First-principles data

Q: What does r²SCAN+rVV10 give for AgZn2InSe4 [I-4]?
A: The formation energy is -0.65 eV per atom.